Calculated properties

Hf2Ta3NbN6 (P-6m2)
functional: PBEsol
room-temperature resistivity: 30 uOhm cm

TiTaC2 (P4mm)
functional: PBEsol
room-temperature resistivity: 16 uOhm cm

TiInSi (Cmcm, orthorhombic)
functional: r2SCAN
room-temperature resistivity: 24 uOhm cm

Sc₂AsSe (P6₃/mmc, hexagonal), on the lattice of Sc2AsTe
functional: PBEsol
room-temperature resistivity: 35 uOhm cm

Ta₃Al₅ (Pmmm, orthorhombic)
functional: r2SCAN
room-temperature resistivity: 22 uOhm cm

Hf₂InN (R3m, rhombohedral)
functional: r2SCAN
room-temperature resistivity: 24 uOhm cm

Y₂ScRh₃ (P4/mmm, tetragonal)
functional: r2SCAN
room-temperature resistivity: 5 uOhm cm

HfV₂Ga₄ (I4/mmm, tetragonal)
functional: r2SCAN
room-temperature resistivity: 40 uOhm cm

MoNb₄CN₄ (P3m1, trigonal)
functional: r2SCAN
room-temperature resistivity: 50 uOhm cm

W2RhCuAl8 (P312)
functional: r2SCAN
room-temperature resistivity: 87 uOhm cm

TiMo₆Ga (Amm2, orthorhombic)
functional: PBEsol
room-temperature resistivity: 51 uOhm cm

In₂GaTe₃ (P3̄m1, trigonal), +2% biaxial strain in the (0001) plane, other dimensions held
functional: PBEsol
room-temperature resistivity: 31 uOhm cm